Simulation summary

crystal, symmetry, theory, heat of formation [eV/atom]
tetragonal Ni₂CoWGe₂, P4mm, DFT-PBEsol, 0.0